Calculated properties

Compound	Symmetry	Case	Functional	Result
Cs2NaEuF6	Fm-3m	-	r2SCAN+rVV10	formation enthalpy -3.5 eV/atom
Ta-Mo-Fe compound TaMoFe4	F-43m, No. 216	-	DFT-r2SCAN	magnetic moment 1.6 μB per atom
zinc-blende beryllium monosulfide	F-43m, No. 216	-	AFQMC on cohesion (against r2SCAN+rVV10)	auxiliary-field quantum Monte Carlo correction to the cohesive energy -0.14 eV/atom
Na2FeI4	Amm2	-	r2SCAN+U+rVV10	stabilization energy of the most stable spin configuration found, collinear or not, relative to the trial's own configuration 0.9 meV per magnetic atom; non-collinear energy gain ΔE at fixed cell and atomic positions 0.0 meV per magnetic atom; noncollinear (NCL) energy gain ΔE vs. the lowest collinear (CL) state 0.0 meV per magnetic atom; noncoplanar stabilization energy relative to the most stable coplanar or collinear spin configuration 0.0 meV per magnetic atom; ΔE = E(FM) − E(lowest order, noncollinear included) 15 meV per magnetic atom; magnetisation μ₀M with spins free to rotate 0.00 T
magnesium cadmium oxide Mg3Cd2O5	P2_1/m, No. 11	-	DFT-r2SCAN	crystal density 5.62 g/cm3; energy relative to the most stable decomposition products 78 meV/atom; cohesive energy 4.36 eV/atom
InSbTe	R-3m, No. 166	-	r2SCAN+rVV10	mean atomic volume 35 Å³ per atom
ZrTi3CrMn3Fe4	Pm, No. 6	(011) slab	DFT-r2SCAN	specific surface energy 2.5 J m⁻²
RuInAs2	Cmmm	-	r2SCAN+rVV10	magnetic moment 0.0 μB per atom